Q: What does optB88-vdW give for the (001) surface of scandium zinc nitride Sc2ZnN in No. 63 (8.8-Å-thick slab) (remark: doubtful: it includes the strain energy of another functional's geometry)?
A: The specific surface energy is 1.66 J/m².

Q: What does optB88-vdW give for the (100) surface of niobium silicide Nb3Si2 in No. 127 (13.4-Å-thick slab) (remark: doubtful: it includes the strain energy of another functional's geometry)?
A: The specific surface energy is 2.53 J/m².

Q: What does MACE-MPA-0 (machine-learned potential) give for the (100) surface of Y2Cu2O5 in C2/m (17.2 Å film)?
A: The specific surface energy is 0.65 J/m².

Q: What does PET-OMat-S (machine-learned potential) give for the (11-20) surface of CdInSbSe in No. 160 (9.0-Å-thick slab)?
A: The specific surface energy is 0.25 J/m².

Task: estimate the SCAN result for the (010) surface of LiMgInO3 in Imm2 (8.6 Å film) (remark: doubtful: it includes the strain energy of another functional's geometry).
Answer: specific surface energy 1.04 J/m²

Q: What does DFT-r2SCAN give for the (001) surface of Ru-Ni compound RuNi4 in No. 71 (18.6-Å-thick slab)?
A: The specific surface energy is 2.43 J/m².

Task: estimate the MACE-MPA-0 (machine-learned potential) result for the (010) surface of B3PAsSb in No. 8 (6.8-Å-thick slab).
Answer: specific surface energy 0.84 J/m²

Q: What does DFT-r2SCAN give for the (100) surface of Nb4W5 in I4/mmm (4.8 Å film)?
A: The specific surface energy is 3.83 J/m².

Task: estimate the DFT-HSE06 result for the (110) surface of Zr5Ti4Ir4 in I4/m (22.4 Å film) (remark: doubtful: it includes the strain energy of another functional's geometry).
Answer: specific surface energy 2.28 J/m²

Q: What does DFT (LDA) give for the (100) surface of CdHg4S2Se3 in I-4m2 (8.5 Å film) (remark: doubtful: it includes the strain energy of another functional's geometry)?
A: The specific surface energy is 0.41 J/m².

Q: What does HSE03 give for the (100) surface of Ta-Nb compound Ta8Nb5 in No. 2 (15.7-Å-thick slab) (remark: doubtful: it includes the strain energy of another functional's geometry)?
A: The specific surface energy is 2.61 J/m².

Task: estimate the PET-OMat-S (machine-learned potential) result for the (001) surface of Co4GaSe8 in F-43m (15.0 Å film).
Answer: specific surface energy 0.35 J/m²

Task: estimate the MACE-MPA-0 (machine-learned potential) result for the (11-20) surface of vanadium molybdenum carbide VMoC in No. 156 (4.4-Å-thick slab).
Answer: specific surface energy 2.92 J/m²

Task: estimate the DFT-r2SCAN result for the (11-20) surface of RbLi2YCl6 in R-3 (13.0 Å film).
Answer: specific surface energy 0.25 J/m²

Q: What does r2SCAN+SOC give for the (100) surface of Rh-Pt compound Rh4Pt in No. 87 (9.0-Å-thick slab) (remark: doubtful: it includes the strain energy of another functional's geometry)?
A: The specific surface energy is 2.59 J/m².

Q: What does DFT-PBEsol give for the (11-20) surface of cadmium mercury oxide Cd2HgO3 in No. 166 (5.1-Å-thick slab)?
A: The specific surface energy is 0.71 J/m².

Task: estimate the DFT-PBEsol result for the (010) surface of ordered In0.4Ga0.2Al0.4As in No. 44 (6.2-Å-thick slab).
Answer: specific surface energy 0.72 J/m²

Task: estimate the DFT-HSE06 result for the (110) surface of Cs2NaCrF6 in Fm-3m (9.2 Å film).
Answer: specific surface energy 0.36 J/m²

Task: estimate the DFT-PBEsol result for the (11-20) surface of Hf4Sb2AsP in P-3m1 (7.6 Å film).
Answer: specific surface energy 1.66 J/m²

Task: estimate the HISS result for the (11-20) surface of InAl2B2As5 in R3m (7.6 Å film) (remark: doubtful: it includes the strain energy of another functional's geometry).
Answer: specific surface energy 0.49 J/m²

Task: estimate the BEEF-vdW result for the (001) surface of Ca-Ni-Ga compound CaNiGa4 in No. 51 (6.8-Å-thick slab) (remark: doubtful: it includes the strain energy of another functional's geometry).
Answer: specific surface energy 0.66 J/m²

Q: What does HISS+SOC give for the (010) surface of lanthanum ruthenium silicide LaRuSi2 in No. 11 (8.2-Å-thick slab) (remark: doubtful: it includes the strain energy of another functional's geometry)?
A: The specific surface energy is 1.59 J/m².

Q: What does MACE-MPA-0 (machine-learned potential) give for the (110) surface of Co2ZnSi in Fm-3m (7.9 Å film)?
A: The specific surface energy is 1.47 J/m².

Task: estimate the DFT (LDA) result for the (001) surface of Ni-Cu-Sn compound NiCu2Sn4 in No. 12 (15.4-Å-thick slab) (remark: doubtful: it includes the strain energy of another functional's geometry).
Answer: specific surface energy 0.85 J/m²

Q: What does DFT-HSE06 give for the (010) surface of titanium indium selenide Ti3In2Se6 in No. 12 (5.3-Å-thick slab) (remark: doubtful: it includes the strain energy of another functional's geometry)?
A: The specific surface energy is 0.44 J/m².

Q: What does DFT-PBEsol give for the (110) surface of Sr2ZnPAs in No. 36 (16.3-Å-thick slab)?
A: The specific surface energy is 0.95 J/m².

Q: What does HISS give for the (110) surface of Y3CTe in No. 63 (14.6-Å-thick slab) (remark: doubtful: it includes the strain energy of another functional's geometry)?
A: The specific surface energy is 1.14 J/m².

Task: estimate the DFT-r2SCAN result for the (100) surface of yttrium copper sulfide YCuS2 in No. 62 (13.3-Å-thick slab).
Answer: specific surface energy 0.62 J/m²

Task: estimate the DFT-PBEsol result for the (100) surface of AuCu2Zn in I-4m2 (5.6 Å film).
Answer: specific surface energy 1.49 J/m²

Q: What does DFT-r2SCAN give for the (101) surface of silver mercury iodide Ag2HgI4 in No. 121 (22.6-Å-thick slab)?
A: The specific surface energy is 0.11 J/m².

Q: What does DFT-PBEsol give for the (110) surface of Nb-Ir-Ga compound NbIr5Ga4 in No. 123 (4.2-Å-thick slab)?
A: The specific surface energy is 2.22 J/m².

Q: What does r2SCAN+SOC give for the (10-10) surface of titanium ruthenium phosphide TiRuP in No. 189 (5.4-Å-thick slab) (remark: doubtful: it includes the strain energy of another functional's geometry)?
A: The specific surface energy is 2.51 J/m².